| compound | space group | system | functional | remark | result |
|---|---|---|---|---|---|
| NaCaYCl₆ | R3 | element: Na, temperature: 600, vacancies: 2 | PET-MAD, by classical dynamics | an upper limit | log10 of Na's tracer diffusion coefficient (or its upper limit) at 600 K with 2% of its sites empty, in dynamics under a universal potential -7.78 cm²/s; log10 of Na's ionic conductivity (or its upper limit) at 600 K with 2% of its sites empty, in dynamics under a universal potential -3.73 S/cm |
| Na₄BaO₃ | C2/m | element: Na, temperature: 600, vacancies: 2 | PET-MAD, by classical dynamics | - | log10 of Na's tracer diffusion coefficient (or its upper limit) at 600 K with 2% of its sites empty, in dynamics under a universal potential -6.61 cm²/s; log10 of Na's ionic conductivity (or its upper limit) at 600 K with 2% of its sites empty, in dynamics under a universal potential -1.15 S/cm; activation energy of Na's diffusion with 2% of its sites empty, in dynamics under a universal potential 0.52 eV |
| Na₃H(OH)₂ | C2/m | element: Na, temperature: 600, vacancies: 2 | PET-MAD, by classical dynamics | an upper limit | log10 of Na's tracer diffusion coefficient (or its upper limit) at 600 K with 2% of its sites empty, in dynamics under a universal potential -6.57 cm²/s; log10 of Na's ionic conductivity (or its upper limit) at 600 K with 2% of its sites empty, in dynamics under a universal potential -1.60 S/cm |